Simulation summary

Q: What does r2SCAN+rVV10 give for a bilayer of GaSe-type GaInS2 (S-In-Ga-S from the bottom) on GaSe with its upper layer shifted 1/6 of the cell's long diagonal from AbbA AccA stacking (sites lettered from the bottom, anions in capitals, strained to a common lattice, AbbA BaaB is at 1/3) (remark: not checked against measurements)?
A: The energy vs. the AbbA BaaB stacking is 42.53 meV per unit cell, the vertical separation between the closest atomic planes of neighboring layers is 3.556 angstrom and the electrostatic potential step Δφ across the slab (vacuum above minus below) is 334.4 mV.

Q: What does rev-vdW-DF2 give for a bilayer of GaSe-type Ga2SeTe (Te-Ga-Ga-Se from the bottom) on GaSe-type Ga2SeTe (Se-Ga-Ga-Te from the bottom) midway between AbbA BaaB and AbbA CbbC stacking (stacking notation starts at the bottom, capitals mark anions) (remark: not checked against measurements; sensitive to the choice of valence shells)?
A: The energy vs. the AbbA BaaB stacking is 20.76 meV per unit cell and the vertical separation between the closest atomic planes of neighboring layers is 3.604 angstrom.

Task: estimate the LDA result for a bilayer of GaSe-type Ga2SSe (S-Ga-Ga-Se from the bottom) on GaSe-type Ga2SSe (Se-Ga-Ga-S from the bottom) midway between AbbA BaaB and AbbA CbbC stacking (stacking notation starts at the bottom, capitals mark anions) (remark: not checked against measurements).
Answer: energy vs. the AbbA BaaB stacking 14.48 meV per unit cell and vertical separation between the closest atomic planes of neighboring layers 3.130 angstrom